DFT (r2SCAN) predicts that a (110) slab of LaZn2 (space group Imma, No. 74) (Zn termination above La) has a surface relaxation Δz of the outer Zn atoms (relative to the slab center, outward positive) of -0.31 Å.
r²SCAN+rVV10 predicts that an excess electron self-trapped as a small polaron in InTe (space group R3m, No. 160) (remark: no self-trapped carrier was found) has an energy gain upon self-trapping of 0.00 eV.
hybrid DFT (HSE06) gives a (010) slab of HgZn2S3 (space group Fdd2, No. 43) (HgZnS2 termination above S, from the bulk band edges) a CBM depth below vacuum of 4.5 eV.
DFT (r2SCAN) gives Sr2NiO4 (space group Fd-3m) a volume of 15 Å³/atom.
hybrid DFT (HSE06) gives a (010) slab of Dy3InS6 (space group Pnnm, No. 58) (a half layer of In termination above S, from the bulk band edges) (remark: 4f levels left out) a valence band maximum below the vacuum level of 6.7 eV.
r²SCAN+rVV10 with HSE06 band edges predicts that Sb on the Ga site in InGa2Sb3 (space group Cc, No. 9) (Wyckoff 4a (0.0, 0.42, -0.0), at the chemical potential limit that most favors the defect) has a formation energy with the Fermi level at midgap of 1.53 eV.
DFT (r2SCAN) predicts that the (10-11) surface of Ba2Sr6Ca3 (space group R-3m) (ending in Sr over Ca, Ba, Sr, Sr, Sr, Ca and Sr) has a surface relaxation Δz of the outer Sr atoms (relative to the slab center, outward positive) of -0.14 Å.
r²SCAN+rVV10 with HSE06 band edges predicts that C on O's site in SnPO3F (space group P21/c) (site 4e at 0.31 0.19 0.54, in the growth that favours it most) has an E_form at the VBM (q = +2) of 2.29 eV, an E_form at the VBM (q = +1) of 2.68 eV, an E_form at the VBM (q = -1) of 5.82 eV and an E_form at the VBM (q = -2) of 8.46 eV.